Calculated properties

SevenNet-l3i5 (machine-learned potential) run on ZnSc2Zr (P4/mmm, tetragonal) finished: formation enthalpy = -0.16 eV per atom
rigid-ion Morse (force field) run on SiO2 (silicon dioxide) (I4_1/amd, tetragonal) (remark: doubtful: it relaxed to a cell whose proportions differ from the given one's by over 8%) finished: relative energy vs. the P41212 polymorph = 213.6 meV per atom